DFT results

Calculations on the (130) surface of Ag2O3 [Fdd2] with r2SCAN meta-GGA yield a specific surface energy of 1.07 J/m^2.
With r2SCAN+rVV10, we obtain for the (110) surface of ABW-type LiZnPO4·H2O a specific surface energy of 0.55 J/m^2.